{"formula": "ordered Sc0.25In0.25Ga0.5N", "sg": "P3m1", "xc": "LAK", "computed direct band gap [eV]": 1.685}
{"formula": "ordered Mg0.8Zn0.2O", "sg": "I4/m", "xc": "DD-RSH-CAM", "computed direct band gap [eV]": 7.381}